{"formula": "EuTiO₃Cl", "case": "film, in (100) orientation,, slab thickness of about 9 Å", "xc": "PBEsol", "DOS near EF (about ±0.2 eV) [states/eV per atom]": 1.026, "near-EF spin polarization [%]": 100, "highest spin magnetic moment among all atomic sites [μ_B]": 6.035}
{"formula": "Zr2AuZn", "sg": "P4/mmm", "case": "neutral Zn-on-Au antisite, 32-atom cell", "xc": "SOGGA", "DOS near EF (about ±0.4 eV) [states/eV per atom]": 0.964}